First-principles data

We ran r2SCAN+rVV10 on a top Cu atom (originally bonded to 4 Cl) carrying 1 py (py = pyridine) on CuCl2(001) (1.67 nm² cell) (remark: a lower magnetic state may exist; a state may be metastable) and found that its Bader charge of the Cu atom is 1.03 e, its total Bader charge on the ligands is 0.20 e, its outward relaxation of the Cu atom is 1.51 Å, its shortest Cu–surface bond length is 2.28 Å and its number of surface atoms still bonded to the Cu atom is 4.

When B-site Mg (MgB) in zinc-blende boron phosphide (No. 216) (charge -1, no free-carrier scattering) is calculated with r2SCAN + T-matrix and Boltzmann transport (remark: this method missed its lab check on dopants that give free carriers), the lattice thermal conductivity (LTC) with 1 × 10^17 defects/cm^3 at room temperature is 469 W/(m K), the phononic thermal conductivity at room temperature with 1 × 10¹⁸ defects per cubic centimeter is 443 W/(m K), the κph (T = 300 K, n_def = 1 × 10¹⁹ cm⁻³) is 336 W/(m K), the lattice heat conductivity for 1 × 10²⁰ defects per cubic centimetre at room temperature is 166 W/(m K) and the κL at room temperature with 1 × 10²¹ defects/cm³ is 60.3 W/(m K).

We ran r2SCAN ΔSCF on r2SCAN+rVV10 geometries on a surface O atom (bonded to 2 Hf, and to C of the adsorbate; level with the adsorbate-free surface's top heavy atom) beside intact adsorbed Mo(CO)6 on HfO2(-111) (monoclinic, clean surface) (coverage 0.76 per nm²) (remark: its lab check passed, but had no case like this) and found that its O 1s binding energy (referenced to the vacuum level of the adsorbate-free surface, calibrated to one measured line) is 536.63 eV, its O 1s chemical shift referenced to the substrate's own O 1s line is 1.15 eV, its initial-state O 1s chemical shift referenced to the substrate signal is 0.66 eV and its final-state contribution to the O 1s core-level shift relative to the substrate peak is 0.49 eV.

When H_i diffusion in tungsten carbide (WC) (No. 187) (at the highest saddle for diffusion along [001], H next to 1 C) is calculated with r2SCAN, the shortest hydrogen-carbon distance is 1.19 Å, the distance from H to the nearest ideal C lattice site is 1.16 Å and the H hop length is 2.84 Å.

We ran PBEsol ΔSCF on r2SCAN+rVV10 geometries on a surface Al atom (bonded to 5 O, and to F of the adsorbate; 3.3 Å below the adsorbate-free surface's top heavy atom) beside reacted ClF3 (split into ClFO (with O from the slab, with no bond to the surface) and 2 × F (on Al)) on OH-terminated amorphous Al2O3 (7.2 OH nm⁻²) (coverage 0.90 per nm²) (remark: its lab check passed, but had no case like this; one small patch, and a learned potential made the glass; the surface is metastable, as it has a lower form; its calibration, in a metal, may not carry over; other products may be lower) and found that its Al 2p3/2 binding energy (referenced to the vacuum level of the adsorbate-free surface, calibrated to one measured line) is 78.89 eV.

We ran LAK on interstitial H in a stack of amorphous Al2O3 between W(110) electrodes (1.1 Å from the electrode's outer plane at interface 1, 8.8×10¹³ per cm²) (remark: one site in one model; unstable Bader basins) and found that its number of electrons the electrode gains from the defect, from Bader analysis is -0.40 and its Bader charge of the H atom is -0.53 e.

We ran r2SCAN on an extra Rh atom in organosilicate glass (SiCOH) with one methyl group to each Si (Fermi level at mid-gap) (remark: not checked against measurements; the glass is a bond-switching model) and found that its charge state with the lowest formation energy is 0.00 e.

We ran a collision-limit estimate on PBE0-D3(BJ) on the gas-phase reaction In(iPr-amd)3 → In(iPr-amd)2 + iPr-amd (iPr-amd: N,N'-diisopropylacetamidinato) (remark: not checked against measurements) and found that its upper bound on log10(k∞/s⁻¹) at 200 °C is -14.3, its upper bound on log10(k∞/s⁻¹) at 300 °C is -7.9 and its upper bound on log10(k∞/s⁻¹) at 400 °C is -3.5.

We ran rev-vdW-DF2 on the decomposition of adsorbed cyclo[CH(SiCl2)CHCHCHCH] into the adsorbates cyclo[CH(SiCl)CHCHCHCH] and Cl on ScSi(010) terminated by Sc and Si (unit cell with c < a < b) (remark: this method missed its lab check; the program warned about an electronic state; the saddle is mainly another motion than the bond's breaking; further bonds break past the saddle) and found that its activation energy (Ea) relative to the adsorbed reactant state is 0.44 eV.

When a free-standing (001) film of 6 cation layers cut from monoclinic (P21/c) Hf0.5Zr0.5O2 (Hf and Zr in alternate planes, at -3% biaxial strain, bare) is calculated with r2SCAN+rVV10 (remark: not checked against measurements; the k-mesh can miss a band edge), the ionization energy of the surface with the higher vacuum level is 7.64 eV, the surface ionization potential on the side where the vacuum level lies lower is 7.53 eV, the electron affinity χ on the side with the higher vacuum level is 3.63 eV, the electron affinity Eea of the termination with the lower vacuum energy is 3.52 eV and the theoretical band gap (counting any surface states) is 4.0 eV.

We ran HSE06 on interstitial H near the interface of Al2O3 on As-terminated In0.5Ga0.5As(001) (1.2 Å into the In0.5Ga0.5As from interface 2, the lower As-terminated (001) face of In0.5Ga0.5As against Al2O3, bonded to 1 As at charge +1, bonded to 1 As at charge -1) (remark: one site in one model) and found that its total spin magnetization in charge state 0 is 1 μ_B, its d_min of the H atom (bond to As, q = 0) is 1.57 Å, its IAO charge of the H atom, charge state 0 is -0.01 e and its maximum Hirshfeld spin moment on a single atom (As), charge state 0 is 0.61 μ_B.

We ran ωB97X-D3(BJ) on the gas-phase reaction HfCp2Cl2 + HOSiH2OSiH2OH → Hf(OSiH2OSiH2OH)CpCl2 + CpH (second reactant: a molecular model of a pair of neighbouring silanols; surface modeled: silica) and found that its entropy of reaction at 298 K and 1 bar is -3.4 J/(mol K) and its ZPE contribution to the enthalpy of reaction is -4.2 kJ mol⁻¹.

When a Zn atom (bonded to 5 O; to 4 O without the defect; 2.40 Å from the defect) at interstitial H (charge -1; as a hydroxyl; nearest metals Zn at 2.4 Å, Zn at 2.4 Å, Ga at 3.1 Å, In at 3.4 Å and Ga at 3.4 Å) in In-Ga-Zn oxide (amorphous, 1:1:4 metal atomic ratio) is calculated with HSE06 on r2SCAN geometries (remark: such values missed their lab check; a learned potential made the glass; metals trap two of the electrons, and in HSE06 such forms are almost never as stable as charge +1), the QCC C_Q for Zn-67 is 16.3 MHz.

When interstitial O2 in low-density a-InGaZnO4 (5.24 g/cm³) (at a site beside a void where it rests at charge 0 as a triplet O2 molecule, with O bonded to no metal, and O bonded to no metal, Fermi level at the conduction band minimum, against O2 gas) is calculated with HSE06 (remark: a learned potential made the glass; not checked against measurements, and a related check on crystals missed; without dispersion; one site in one model), the E_f (q = 0) is 0.18 eV, the E_f (q = -1) is -0.23 eV and the E_f (q = -2) is -0.49 eV.

When the gas-phase dissociative ionization e⁻ + GaH2Me → GaH2 + CH3⁺ + 2 e⁻ is calculated with B2GP-PLYP-D3(BJ)//ωB97X-D3(BJ) (remark: not checked against measurements), the thermochemical reaction threshold ΔE(0 K) is 12.96 eV.

We ran HSE06 on a vacancy of Si in diamond cubic Si (Fd-3m) (net spin 0 μB at charge +2 and 1 μB at charge +1) (remark: may be wrong, to judge by measurements; such values missed their lab check) and found that its structural relaxation energy of the q = +2 state from the atomic positions of the q = +1 state is 0.13 eV, its Huang–Rhys factor in charge state +2, starting from the geometry of charge state +1 is 7.3, its effective vibrational energy ħΩ of the charge +2 state along the +2/+1 configuration coordinate is 17 meV, its structural relaxation energy of the q = +1 state from the atomic positions of the q = +2 state is 0.12 eV, its Huang–Rhys factor in charge state +1, starting from the geometry of charge state +2 is 7.2 and its effective vibrational energy ħΩ of the charge +1 state along the +2/+1 configuration coordinate is 16 meV.

We ran r2SCAN ΔSCF on r2SCAN+rVV10 geometries on a surface Cu atom (bonded to 2 O; 0.7 Å below the surface's top heavy atom; one of 12 alike) of bare Cu2O (111) substrate (remark: its lab check passed, but had no case like this; another termination may be more stable; the surface is metastable, as it has a lower form; its calibration, in a metal, may not carry over; less sure, as electrons probably drifted into a level that the hole pulls down; less sure for a transition metal in a compound) and found that its Cu 2p3/2 core ionization energy (vacuum-level reference, calibrated using one measured peak) is 937.66 eV.

When the reaction CH2CCCHCHC* + O* → CHCCCHCHC* + OH* on Rh(211) is calculated with RPBE//rev-vdW-DF2 (remark: not checked against measurements), the surface reaction energy ΔE, each adsorbate in its own cell is -0.29 eV.

We ran transition-state theory on r2SCAN+rVV10 on MoCl5 adsorbed on a full inhibitor layer of 1,3-dimethylimidazol-2-ylidene (bound by IMe → C5H7N2* + ½ H2; 3.4 per nm²) on clean (100) surface of TiN (1.78 nm² cell, gas at 10 Pa) (remark: not checked against measurements; with estimated vibrations) and found that its log10 θeq of the intact molecule at 400 °C, neglecting reactions is 0.0.

When O adatom on free-standing monolayer SnO is calculated with r2SCAN+rVV10+SOC (remark: one charge is never the lowest in HSE06 (negative U); such values missed their lab check), the (+1/+2) double donor level above the valence band is 0.09 eV, the (+1/+2) double donor level below the conduction band is 3.32 eV, the (+2/+1) charge transition level relative to the vacuum level is -5.77 eV, the (0/+1) donor level above the valence band is 0.24 eV, the (0/+1) donor level below the conduction band is 3.16 eV and the (+1/0) charge transition level relative to the vacuum level is -5.62 eV.

When gaseous Rh(NH3)⁻ (triplet, anion of: amminerhodium) is calculated with ωB97X-D3(BJ) (remark: more diffuse functions might bind the anion more; the ion is at best metastable), the energy of zero-point vibrations is 0.991 eV, the lowest harmonic vibrational frequency is 308 cm^-1 and the largest harmonic wavenumber is 3580 cm^-1.

We ran PW6B95-D3(BJ)//ωB97X-D3(BJ) on an intermediate of the gas-phase ligand exchange ZrF4 + Al(CH3)2Cl → ZrClF3 + Al(CH3)2F (singlet, with both the old and the new bonds) (remark: not checked against measurements) and found that its enthalpy relative to the separated reactants at 298 K is -123.2 kJ mol⁻¹.

When monoclinic (P21/c) ZrO2 with Ge on 6.25% of the cation sites, with the dopants filling adjacent cation planes in turn, normal to the polar phase's c axis (stress-free, Zr30Ge2O64 cell) is calculated with HSE06, the εr^S (static, mean) is 19.1, the lowest principal static κ at fixed strain is 16.4, the middle eigenvalue of the static dielectric tensor at fixed strain is 19.4 and the largest principal low-frequency dielectric constant, clamped (fixed strain) is 21.4.

When Zr on Al's site in NiAl (Pm-3m) is calculated with PBEsol (remark: not checked against measurements), the formation energy above that of the most favorable Zr site, at the Ni-rich extreme where the formation energy of a native defect falls to zero is 0.00 eV, the formation energy above that of the most favorable Zr site, at the Al-rich extreme where the formation energy of a native defect falls to zero is 0.00 eV and the formation energy relative to the most stable Zr site, at the midpoint of the chemical potential range is 0.00 eV.

We ran HSE06+rVV10 on r2SCAN+rVV10 geometries on one V atom on free-standing monolayer 1H-WSe2 with one W vacancy (remark: not checked against measurements; a trap on the path costs more to leave; from below, a trap on the path costs more to leave; leaving the opening costs more) and found that its Ea for penetration of the sheet from above, from the landing site is 0.03 eV and its crossing barrier from the lower face to the upper face, with the landed adatom as initial state is 0.03 eV.

We ran LDA on Te-doped m-ZrO2 (P21/c), 6.25 cat% Te (stress-free, one quasi-random Zr30Te2O64 cell) (remark: not checked against measurements) and found that its ε∞ (mean) is 5.44.

When the isolated neutral Ga–In diatomic system (lowest electronic state found, head-on collision, by centre-of-mass energy) is calculated with scalar-relativistic ωB97M-V (remark: not checked against measurements), the closest-approach distance at 1 eV is 2.028 Å, the closest-approach distance at 3 eV is 1.877 Å, the closest-approach distance at 10 eV is 1.638 Å, the closest-approach distance at 30 eV is 1.386 Å, the closest-approach distance at 100 eV is 1.117 Å and the closest-approach distance at 300 eV is 0.883 Å.

When the reaction CH2CCH2* + O* → CH2CCH* + OH* on Ir(111) is calculated with harmonic transition-state theory on optB88-vdW//rev-vdW-DF2 (remark: the same calculation in rev-vdW-DF2 missed its lab check on barriers), the 200 °C forward rate constant per site at unit coverages, log10(k/s⁻¹) is -0.8, the 300 °C forward rate constant per site at unit coverages, log10(k/s⁻¹) is 1.6, the 400 °C forward rate constant per site at unit coverages, log10(k/s⁻¹) is 3.3 and the log10 of the reverse rate constant in s⁻¹ at 300 °C, per site at unit coverages is 2.8.

When an interstitial Ar atom (Ar_i) in β-gallium oxide is calculated with DD-RSH-CAM (remark: the guest may have taken a host atom's site), the nearest-neighbor Ar-O distance (charge state +2) is 2.59 Å.

We ran PBE0-D3(BJ)//ωB97X-D3(BJ) on the gas-phase protolysis Ru(CH3)Cp(CO)2 + CH3OH → Ru(CH3O)Cp(CO)2 + CH4 (remark: the same calculation in ωB97M-V missed its lab check on transition metals' reaction enthalpies) and found that its enthalpy change from reactants to products at 298 K is 9.4 kJ mol⁻¹.

When the gas-phase reaction Hf(vinyl)Cl3 → HfCl3 + vinyl is calculated with ωB97M(2)//PBE0-D3(BJ) (remark: not checked against measurements), the bond dissociation energy at 298 K (as an enthalpy) is 359.5 kJ mol⁻¹.

When a Ga atom (bonded to 4 O; 3.71 Å from the defect) at interstitial H (charge -1; as H on metal; nearest metals In at 1.8 Å, Ga at 2.7 Å, In at 2.9 Å, Ga at 3.3 Å and Ga at 3.7 Å) in In-Ga-Zn oxide (amorphous, 2:2:1 metal atomic ratio) is calculated with r2SCAN (remark: not checked against measurements; a learned potential made the glass; usually not the lowest form at this charge; includes a lasting rearrangement of the glass; without the cell's charged background, about 0.2 eV higher per unit of positive charge; with the core hole its sign may differ), the initial-state Ga 1s core-level shift (CLS) from the mean Ga binding energy in the defect-free film is -0.04 eV and the initial-state chemical shift of the Ga 1s XPS binding energy from the same atom's defect-free value is 0.00 eV.